RhSr2H5 (space group I4mm) by r2SCAN+rVV10 => density ρ 4.34 g/cm³, energy above the lowest-energy combination of other phases -9 meV per atom, cohesive energy of the solid 3.35 eV atom⁻¹; vs measured: RhSr2H5 (fluorite-type metal lattice, Fm-3m): density = 4.2 g/cm³
Fe2YGe2 (space group I4/mmm), NSP calculation by r²SCAN => density ρ 7.27 g/cm³, cohesive energy of the solid 4.51 eV atom⁻¹, density of states at the Fermi level 0.793 per eV per atom